{"compound": "tetragonal Na5BrI4", "space_group": "I4/mmm", "system": "iodine-site tellurium (TeI) (site 2 of 2), substitution level 1/12", "method": "DFT (r2SCAN)", "total spin magnetic moment of the cell [μB]": 1, "largest on-site spin moment [μB]": 0.625}